Calculated properties

We ran DD-RSH-CAM on Mo on the In site (MoIn) in ordered In0.125Al0.875N (space group Cm) (atomically ordered alloy) and found that its dNN(Mo–N) at q = 0 is 1.99 Å, its Mo off-site displacement, q = 0 is 0.17 Å, its dNN(Mo–N) at q = -1 is 2.05 Å and its Mo off-site displacement, q = -1 is 0.14 Å.

When Rh(cyclo[CCHCHCHCH])(CO)2 adsorbed on Rh(211) is calculated with rev-vdW-DF2 (remark: this method missed its lab check), the formation energy ΔEf with respect to solid rhodium and gaseous CH4, H2O and H2 is 6.04 eV.

We ran r²SCAN on an O atom (bonded to 2 In and 1 Ga; to 2 In, 1 Ga and 1 Zn without the defect; 3.08 Å from the defect) at interstitial H (charge +1; as a hydroxyl; nearest metals In at 2.4 Å, In at 2.6 Å, Ga at 2.9 Å, Ga at 3.0 Å and Zn at 3.2 Å) in amorphous InGaZnO4 of low density (5.24 g/cm³) (remark: not checked against measurements; a learned potential made the glass; without the cell's charged background, about 0.2 eV higher per unit of positive charge; with the core hole its sign may differ) and found that its initial-state chemical shift of the O 1s binding energy from its mean in the defect-free film is 0.03 eV and its change in the atom's initial-state O 1s binding energy on introducing the defect is 0.28 eV.

When an additional O atom in a-Ru70Ta30 (in one cell, at the most stable site, with nearby atoms Ta 2.10, Ta 2.16, Ta 2.16, Ta 2.18, Ru 2.28 Å away, without zero-point energy) is calculated with PBEsol on rescaled r²SCAN geometries (remark: not checked against measurements; a most stable site has a host atom moved to another place, and a lower one may have been missed; a learned potential made the glass), the absorption energy per atom at the most stable site relative to triplet-state O2 gas is -2.86 eV.

We ran r²SCAN+rVV10 on rev-vdW-DF2 geometries on an ordered monolayer of the amine C8H19N (R-NH2 → RNH2*, R = octyl) on bare (0001)-oriented α-Al2O3 substrate (surface density 2.56 molecules per nm², 1 in each cell) (remark: not checked against measurements) and found that its reaction energy per molecule relative to the uncoated surface and gas-phase molecules (negative = favorable) is -2.55 eV.

When the reaction InCl3(g) → InCl2* + Cl* (dissociative adsorption; the two halves go to neighbouring atoms of two dimers in one row) at whichever two nearby dimer atoms give the lowest path (bare Si and bare Si) on adsorbate-free Si(001)-(2×1) (2.36 nm² supercell) is calculated with rev-vdW-DF2//r²SCAN+rVV10 (remark: r2SCAN+rVV10 missed its lab check on barriers; a barrierless path may exist; a higher saddle may lie on the way; a lower path may exist; a spin crossing wasn't calculated; a state with two lone dangling bonds may have a lower, spin-polarized form; its electronic state is in doubt; other bonds change too; the path was followed in a higher electronic state; the saddle covers only a later part of the step; the saddle may be that of another motion), the reverse barrier is 0.19 eV.

When an O atom (bonded to 2 Ga and 1 Zn; 3.98 Å from the defect) at interstitial H (charge +1; as a hydroxyl; nearest metals In at 2.4 Å, In at 2.5 Å, In at 2.6 Å, Ga at 3.1 Å and In at 3.1 Å) in amorphous In-Ga-Zn-O (In:Ga:Zn = 3:1:1) is calculated with LAK on r²SCAN geometries (remark: such values missed their lab check; a learned potential made the glass), the oxygen-17 quadrupolar coupling C_Q is 4.52 MHz.

We ran B3LYP-D4/C-PCM with no outer waters on aqueous [TiCl(H2O)5]³⁺ (octahedral, singlet) and found that its max. harmonic vib. freq. is 3777 cm-1.

When the aqueous cleavage of the Ge-H bond of GeH(GeH3)2-H (a cluster model of germanium) by HCl (3 further explicit waters, etchant at 1 mol/L, its parts already together, direct path with no adduct) is calculated with ωB97M-V/C-PCM//B3LYP-D4 (remark: this method missed its lab check; ωB97M-V's barriers for Ge and SiGe are far above those from measured etch rates), the ΔG‡ at 25 °C (maximum rise in G from the reactants or any prior minimum) is 121.3 kJ/mol and the log10 k (Eyring, per bond, k in s⁻¹, 25 °C, 1 M preassociated etchant) is -8.5.

We ran r²SCAN on wurtzite GaN with Ca on 4.17% of the cation sites and Nb on 2.08% of the cation sites (stress-free, one quasi-random Ga45Ca2NbN48 cell, lowest unconstrained path found for polarization reversal in 48 formula units) (remark: not checked against measurements) and found that its energy barrier for polarization reversal is 103.9 meV per formula unit.

We ran ωB97M-V/SMD//B3LYP-D4 on the Si–H bond-breaking step for Si(OSiH3)3-H + NH3 in aqueous solution (Si native oxide cluster model) (with 3 extra explicit water molecules and 1 M etchant, via an associative route) (remark: this method missed its lab check) and found that its ΔG‡ at 25 °C (maximum rise in G from the reactants or any prior minimum) is 133.0 kJ/mol, its log10 of the reaction rate per bond in 1/s from the Eyring equation at 25 °C with 1 M etchant is -10.5 and its log_10 of the per-bond second-order Eyring rate constant (M⁻¹ s⁻¹) at 25 °C in the dilute limit is -10.5.

When atomic H adsorbed on GaN(10-10), with one F on each top Ga and one H on each top N (coverage 1.01 per nm²) is calculated with r²SCAN+rVV10 (remark: a self-trapped state could be lower; the gap nearly closes, so it's sensitive to the cell and method), the shortest H(adsorbate)-F(surface) bond length is 1.15 Å.